Simulation summary

| Crystal | Symmetry | System | Method | Remark | E$_{surf}$ [J m⁻²] | measured |
|---|---|---|---|---|---|---|
| Cs$_{2}$GaAlTi$_{2}$O$_{8}$(100) surface | #4 | - | r²SCAN | may be polar | 1.29 | - |
| LuScAs2 | P63mc | (10-13) surface | r²SCAN | - | 1.25 | - |
| La$_{7}$SnTa$_{7}$MoO$_{32}$(110) surface | #1 | - | r²SCAN | - | 0.99 | - |
| Y$_{2}$PdGa(10-1) surface | #11 | - | r²SCAN | - | 0.96 | - |
| BiTe2 | P-3m1 | (01-11) surface | r2SCAN+rVV10 | perhaps lowered by a distortion | 0.29 | - |
| α-zirconium(20-23) surface | - | - | r²SCAN | - | 1.80 | Zr (α (hcp), P63/mmc): mean surface energy 1.9 J/m² |
| LiRh$_{7}$O$_{12}$(10-14) surface | #146 | - | r²SCAN | - | 1.49 | - |
| BaPb26Se27 | Fm-3m | (210) surface | r²SCAN | - | 0.31 | - |
| Mn3ZnB4 | Pmmm | (001)-oriented surface | r²SCAN | - | 1.56 | - |
| TlAgF2 | Pnma | (010) surface | r²SCAN | perhaps lowered by a distortion | 0.19 | - |
| BaMgSbF(103) surface | #129 | - | r²SCAN | - | 0.58 | - |
| Sc$_{3}$CrO$_{6}$(12-32) surface | #148 | - | r²SCAN | - | 1.71 | - |
| BaCuGa(11-24) surface | #194 | - | r²SCAN | - | 0.63 | - |
| TiNb15Co16Ge12Si4 | I-43m | (310) surface, no spin | r²SCAN | - | 2.77 | - |
| ThO(CO3) | Pmma | (100) surface | r2SCAN+rVV10 | - | 0.60 | - |
| Hg$_{3}$BeSe$_{4}$(001) surface | #121 | - | r2SCAN+rVV10 | - | 0.34 | - |
| B$_{3}$C$_{17}$(11-20) surface | #148 | - | r²SCAN | - | 2.55 | - |
| Ca$_{13}$Pb$_{2}$Ti$_{15}$Tc$_{2}$O$_{48}$(11-1) surface | #1 | - | r²SCAN | - | 1.10 | - |
| yttrium metaborate(001) surface | #2 | - | r2SCAN+rVV10 | - | 0.51 | - |
| NiCo$_{3}$Ge$_{6}$Te$_{6}$(10-11) surface | #148 | - | r²SCAN | - | 0.59 | - |
| RhSbTe | Pnma | (101) surface | r²SCAN | - | 0.74 | - |
| copper bismuth oxide(112) surface | #130 | - | r²SCAN | - | 0.60 | - |
| K$_{6}$SeS$_{2}$(101) surface | #71 | - | r²SCAN | - | 0.20 | - |
| Ba$_{16}$Ga$_{6}$O(101) surface | #5 | - | r²SCAN | - | 0.36 | - |